Simulation summary

## beta-Si3N4, complex formed by a silicon-on-nitrogen antisite defect and a substitutional aluminum impurity at the silicon site, on the N site with 3 Si neighbours at a mean 1.73 Å, net spin 0 μB at charge +2 and 1 μB at charge +1
HISS results
remark: it has rearranged away from the named sites; one charge is never the lowest (negative U); such values missed their lab check
full width at half maximum of the emission band at 0 K for electron capture at charge +2: 0.54 eV